Calculated properties

- MnSn4Te5 (space group I4), (110) surface, 6.9 Å film: DFT (PBEsol) (remark: not the ground state) magnetic moment 0.50 μB per atom
- Cs2IBr3F2 (space group I4mm): r2SCAN+rVV10 volume 33.6 Å³ per atom